Computed values

With ωB97M-V/SMD//B3LYP-D4, we obtain for the first transition state in the aqueous cleavage of the Si-O bond of Si(OH)3-OH by HF (4 further explicit waters, etchant at 1 mol/L, associative path; at this point: Si-F forms) a Si(central)–O(leaving) Wiberg index of 0.69, a q_IAO(central Si) of 1.92 e, an IAO charge on the leaving O of -0.94 e and a Wiberg bond index (WBI) for the incipient Si–F bond of 0.20.
Calculations on interstitial H near the a-La₂O₃/a-SiO₂ interface (3.0 Å deep in the a-La₂O₃ layer measured from interface 2, with bonds to 1 La and 1 O when charged +1, and to 3 La when charged -1) with HSE (remark: one site in one model; the H stays a proton, with its electrons on the stack's own atoms; this method missed its lab check) yield a Fermi contact coupling of 139La at the atom carrying the most spin, charge state 0 of 332.2 MHz.
Calculations on the band of the Si-O stretch of OH bonded to Si (mixed with the motion of the slab's own bonds; one mode per cell) at the reacting site before the step O-HfBr3* + H2S → O-HfBr2(SH)* + HBr (earlier: HfBr4 binds at O-H and loses Br as HBr) on α-cristobalite SiO2(101) with 4.9 single silanols per nm² (1.6 nm² cell) with r2SCAN+rVV10 (remark: not checked against measurements) yield an IR intensity per cell with the field normal to the surface of 15 km/mol.
Calculations on the reaction Ru(acac)2(CO)2* → Ru(acac)(CO)2* + acac* on Al-terminated RuAl(100) (acac: acetylacetonate) with rev-vdW-DF2 (remark: this method puts whole depositions too far uphill) yield a reaction energy relative to isolated adsorbed species, without coadsorbate interactions of -1.61 eV.
With r2SCAN+rVV10, we obtain for MoF₆ on fluorinated cubic bixbyite Y₂O₃(111) with F_br at 3.1 nm⁻² (undissociated, 0.52 molecules/nm²) (remark: partly dissociated, with a bond stretched by over 18%; a bond of the surface opens) a Bader charge on the adsorbate (net, positive for electron loss) of -0.82 e and a change in vacuum level on adsorption of 0.54 eV.
Calculations on Mg on Al's site next to Zn on Al's site in wurtzite AlN in P63mc (charge -1, spin 1/2, about Cs symmetry, nucleus: Al with 4 N at 1.85 to 1.91 Å, 2.97 Å from the atom with the most spin) with DD-PBE0 on HSE06 geometries (remark: the isotropic part lacks core polarization) yield an a_iso(²⁷Al) of 3.25 MHz and an axial part b of the aluminum-27 hyperfine interaction (A∥ = A_iso + 2b) of 0.36 MHz.
Calculations on AlN with dual cation substitution by Sr (4.17%) and Si (4.17%) in the layered-hexagonal (h-BN-type) phase, layers held planar (relaxed lattice parameters and positions (zero stress), one Al₄₄Sr₂Si₂N₄₈ SQS, no configurational averaging) with GGA-PBEsol (remark: the same calculation in HSE06 missed its lab check) yield a calculated bandgap energy (counting any defect levels) of 2.84 eV.
Calculations on aqueous etching of the Si–O linkage of the cluster Si(OH)₃-OC₂H₅, a model of deposited SiO₂, by H₃PO₄ (3 added explicit waters, c(etchant) = 1 mol/L, along the associative path) with ωB97M-V/C-PCM//B3LYP-D4 (remark: this method missed its lab check) yield a Gibbs free energy of activation ΔG‡ at 25 °C for the greatest climb from the reactants or any previously reached minimum of 62.0 kJ/mol and a decadic logarithm of the Eyring–Polanyi rate per bond in s⁻¹ at 25 °C with etchant at 1 mol dm⁻³ of 1.9.
With PBEsol ΔSCF on HSE06 geometries, we obtain for a Hf atom (bonded to 6 O at 1.98 to 2.35 Å; 3.7 Å into the amorphous HfO2 from the SiO2/HfO2 interface nearest the channel's lower face) in a stack of HfO2/SiO2 on Si(001) (remark: atoms' shifts narrowly missed their lab check; one small model of the interface; a final state kept from drawing electrons into an empty level; the frozen core made Hf's shifts 21% too large in test molecules) a Hf 4f XPS peak shift towards higher binding energy from the average position inside the amorphous HfO₂ of -0.23 eV, a Hf 4f BE shift due to initial-state effects, relative to the average BE inside the a-HfO₂ layer of -0.24 eV and a Hf 4f binding-energy shift due to final-state effects (reference: average line inside the amorphous HfO₂ film) of 0.01 eV.
Calculations on the exit-channel complex of the gas-phase SiF₂(CH₃)₂ + Al(CH₃)₃ → SiF(CH₃)₃ + Al(CH₃)₂F ligand exchange (in the singlet electronic state) with PBE0-D3(BJ)//ωB97X-D3(BJ) (remark: not checked against measurements) yield an enthalpy relative to the separated reactants at 298 K of -107.8 kJ/mol.
Calculations on the Mnᵢ defect in GaAlSb₂ in P4̄m2 (atomically ordered alloy, each species in equilibrium with its pure elemental phase) with HSE (remark: a lower state may be missing; a hybrid suits this metal reservoir poorly; not checked against measurements) yield a formation energy with the Fermi level at midgap of 1.03 eV, a thermodynamically stable charge state at E_F = E_VBM + E_g/2 of 2 e, a defect formation energy of the +2 charge state for E_F at the valence band edge of -0.07 eV and a defect formation energy of the +1 charge state for E_F at the valence band edge of 0.56 eV.
With GGA-PBEsol, we obtain for polar o-ZrO₂ with 6.25% of the cations replaced by Sn ((111)-oriented film at -2% epitaxial strain, biaxial, one Zr₃₀Sn₂O₆₄ special quasirandom structure, uniform switching in which polar layers become spacers and vice versa) (remark: not checked against measurements) a ΔE_sw (switching barrier) of 31.1 meV per formula unit, a relative energy of the reversed state (initial state = 0, dopants not redistributed) of 0.0 meV per formula unit and a ½ΔP on switching, c-axis component of 57.7 μC cm⁻².